| compound | space group | system | experimental value | method | remark | result |
|---|---|---|---|---|---|---|
| Y6AsPS4 | C2/m | - | - | HSE | - | computed electronic band gap 0.00 eV |
| Al2Au2MgBa | P-3m1, No. 164 | - | - | r2SCAN+SOC | - | atomic volume 23.0 Å³ per atom |
| MgBaAsH | P3m1, No. 156 | - | - | DD-RSH-CAM | - | computed direct band gap 3.010 eV |
| CdPSe3 | R-3 | - | - | rVV10 | - | wavenumber of the lowest-lying optical phonon at the Brillouin zone centre (negative if imaginary) 30.12 cm^-1 |
| RaAlInTe4 | I222 | -2.4% uniaxial strain along [100] | - | HSE | - | maximum first-shell Ra–neighbour separation r_max 3.724 Å; average strain perpendicular to the loading direction 0.664 % |
| gallium(III) phosphide (GaP) | P4_2/mnm, No. 136 | - | GaP (F-43m): longitudinal speed of sound 6.3 km/s, transverse speed of sound 3.75 km/s; GaP (zincblende, F-43m): Debye temperature 445 K | GGA-PBEsol | - | speed of sound (longitudinal, polycrystalline) 5.601 km/s; polycrystalline shear wave velocity 2.956 km/s; elastic-constant Debye temperature T_D 355.4 K |
| AlB3P2Sb2 | Cmm2 | - | - | DFT-LDA | without LO-TO splitting | maximum zone-center phonon frequency (no LO-TO splitting) 634 cm^-1 |
| NiAs-type SnCu | P63/mmc | - | - | BEEF-vdW | - | N(E) within ~0.2 eV of E_F 0.341 states/eV per atom; mean Fermi velocity ⟨v_F⟩ 11.01 10⁵ m/s |